Simulation summary

IrRu2NbO8 [Cmm2, #35], uniaxially strained by +1% along [001]; PBE; density of states within about 0.4 eV of the Fermi level 0.466 states/eV per atom
PbSiGe2 [Ima2, #46], atomic ordering with C2 symmetry; PBE; density of states within about 0.4 eV of the Fermi level 0.138 states/eV per atom
Ru3NiSi8 [Pm-3m, #221]; SCAN; density of states within about 0.4 eV of the Fermi level 0.416 states/eV per atom
Nb3TaSe8 [P2/m, #10], biaxially strained by +1.5% in the (100) plane; MS2; density of states within about 0.4 eV of the Fermi level 0.637 states/eV per atom